Computed values

According to r²SCAN+rVV10, the rubidium samarium actinium selenide Rb$_{2}$SmAcSe$_{4}$ (P2/m) has a heat of formation of -2.05 eV per atom.
At the DFT (r2SCAN) level, ordered Ba$_{0.5}$Sr$_{0.5}$In$_{3}$ (Pmm2) shows a heat of formation of -0.46 eV per atom.
At the r²SCAN+rVV10 level, the iron selenide Fe$_{2}$Se (Cmcm) shows a heat of formation of -0.13 eV per atom.
According to DFT (r2SCAN), the Ir-In-Ga compound IrInGa (P$\bar{6}$2m) has a heat of formation of -0.33 eV per atom.
According to DFT (r2SCAN), the thallium silver rhodium fluoride TlAg$_{2}$RhF$_{8}$ (P2/m) has a heat of formation of -1.65 eV per atom.
At the r²SCAN+U level, RbCr(CO$_{3}$)$_{2}$ (R$\bar{3}$) shows a heat of formation of -1.91 eV per atom.
At the DFT (r2SCAN) level, the cerium zinc fluoride CeZnF$_{6}$ (R$\bar{3}$) shows a heat of formation of -3.42 eV per atom.
At the DFT (r2SCAN) level, the radium promethium palladium oxide RaPm$_{2}$PdO$_{5}$ (P4/mbm) shows a heat of formation of -2.85 eV per atom.
At the r²SCAN+rVV10 level, C$_{28}$H$_{32}$CdN$_{2}$O$_{4}$P$_{2}$S$_{4}$ (P$\bar{1}$) shows a heat of formation of -0.19 eV per atom.
At the DFT (r2SCAN) level, the aluminum americium oxide AlAm$_{3}$O$_{6}$ (Cmc2$_{1}$) shows a heat of formation of -3.24 eV per atom.
Experiment gives LiAlSiO4 (eucryptite) a formation enthalpy of -507.1 kcal/mol (298 K). At the DFT (r2SCAN) level, γ-LiAlSiO$_{4}$ shows a heat of formation of -3.01 eV per atom.
At the r²SCAN+U level, Fe$_{3}$(PO$_{4}$)$_{4}$ (P2$_{1}$/c) shows a heat of formation of -1.94 eV per atom.
According to r²SCAN+U, CuCoAs2O7 (P1) has a heat of formation of -1.30 eV per atom.
At the r²SCAN+rVV10 level, Tl$_{2}$TeS$_{8}$ (P$\bar{1}$) shows a heat of formation of -0.07 eV per atom.
According to r²SCAN+U+rVV10, the potassium copper chloride K$_{3}$Cu$_{2}$Cl$_{6}$ (Immm) has a heat of formation of -1.56 eV per atom.
According to r²SCAN+rVV10, the lithium barium lanthanum telluride LiBa$_{2}$LaTe$_{4}$ (P2/m) has a heat of formation of -1.80 eV per atom.
According to DFT (r2SCAN), RhZr3S6 (R-3) has a heat of formation of -1.57 eV per atom.
According to DFT (r2SCAN), La2VPt3Si4 (P-4m2) has a heat of formation of -1.08 eV per atom.
According to DFT (r2SCAN), the Pt-Sn compound Pt$_{5}$Sn (C2/m) has a heat of formation of -0.23 eV per atom.
At the DFT (r2SCAN) level, Sr2PdAuIn4 (Amm2) shows a heat of formation of -0.67 eV per atom.
According to DFT (r2SCAN), the manganese palladium sulfide MnPdS$_{2}$ (R$\bar{3}$m) has a heat of formation of -0.58 eV per atom.
At the DFT (r2SCAN) level, the Ti-Mo-Ru compound Ti$_{2}$MoRu (P4/mmm) shows a heat of formation of -0.44 eV per atom.
According to DFT (r2SCAN), AgB$_{2}$O$_{4}$ (I$\bar{4}$2d) has a heat of formation of -1.90 eV per atom.
According to DFT (r2SCAN), the calcium platinum germanide Ca$_{2}$Pt$_{3}$Ge$_{5}$ (Ibam) has a heat of formation of -0.74 eV per atom.